We ran GGA-PBEsol on a chlorine-on-selenium substitution in CsMo3Se3 (P63/m) (site fraction 1/12) and found that its calculated highest occupied to lowest unoccupied eigenvalue gap is 0.000 eV.

We ran HSEsol on W2MoSi6 (001) (C222) (6.6 Å thick layer) and found that its work function φ is 4.5 eV.

When Ti2HfVGe4Si4 (C222) is calculated with GGA-PBEsol, the mean bond length at the Hf site for 10-fold coordination is 2.774 Å.

We ran r²SCAN on a niobium-on-tungsten substitution in Ta2W2CN3 (Cmm2) (site fraction 1/8) (remark: doubtful) and found that its mean density of states in a window of roughly ±0.4 eV centred on EF is 0.184 states/eV per atom.

When corundum-type In2O3 (0001) (7.3 Å thick layer) is calculated with r²SCAN, the valence band maximum below the vacuum level is 6.7 eV. Experimentally, In2O3 (Ia-3) has an ionisation energy of 8.15 eV.

We ran SCAN on Si7Ge4Sn3 (Cm) (remark: doubtful: it includes the strain energy of another functional's geometry) and found that its formation energy from the elements is 0.1 eV per atom.

When ordered InAs0.4Sb0.6 (R3m) is calculated with PET-MAD-S 1.6 (machine-learned potential), the arithmetic mean of the Voigt and Reuss shear moduli is 21.48 GPa, the E_Hill is 56.02 GPa, the C11 is 80.21 GPa, the C12 is 31.94 GPa, the C13 is 29.10 GPa and the C33 is 87.73 GPa.

We ran GGA-PBE on ordered Sc0.6In0.4N (100) (C2/m) (9.2 Å thick layer) (remark: doubtful: it includes the strain energy of another functional's geometry) and found that its specific surface energy is 2.2 J m⁻².